Computed values

amorphous indium gallium zinc oxide with an atomic ratio of In:Ga:Zn = 1:2:1, Ga atom (bonded to 5 O; 3.88 Å from the defect) at an O vacancy (charge 0; the missing O was bonded to 1 In and 2 Zn; nearest metals Zn at 1.6 Å, In at 1.6 Å, Zn at 1.9 Å, Ga at 3.4 Å and Ga at 3.6 Å) by r²SCAN (remark: not checked against measurements; a learned potential made the glass; with the core hole its sign may differ) => initial-state Ga 1s core-level shift (CLS) from the mean Ga binding energy in the defect-free film -0.13 eV, Ga 1s BE shift (initial state only, same atom, defective minus pristine) -0.05 eV